{"compound": "Ta-Mo-Pd compound Ta2MoPd", "space_group": "P4/mmm, tetragonal", "system": "(110)-oriented surface, slab thickness = 4.6 Å", "method": "r2SCAN+SOC", "work function φ [eV]": 4.38}
{"compound": "Pt-Ni compound Pt3Ni7", "space_group": "Pmm2, orthorhombic", "system": "(110)-oriented surface, slab thickness = 6.3 Å", "method": "HSE06", "remark": "doubtful: the cells may be in different spin or electronic states, so their differences needn't come from the stated change", "work function φ [eV]": 4.57}